Computed values

S on O's site in monoclinic HfO2 (space group P21/c) (on the O site with 3 Hf neighbours at a mean 2.08 Å, net spin 1 μB at charge +3 and 0 μB at charge +2) was studied in DD-r2SCAN (remark: it has rearranged away from the named sites; one charge is never the lowest (negative U); such values missed their lab check), where its vertical emission energy for radiative capture of an electron by the defect in charge state +3 equals 3.66 eV and its optical ionization energy (vertical) for electron detrapping from charge +2 equals 6.50 eV.